First-principles data

Sr4Hf2ZrTiO12 in P4/m, tetragonal
functional: PBEsol
remark: doubtful: the cell and its end members may not have kept one structure
energy of mixing from Sr2HfTiO6 and Sr2HfZrO6 in the P4/mbm structure: 5.190 meV/atom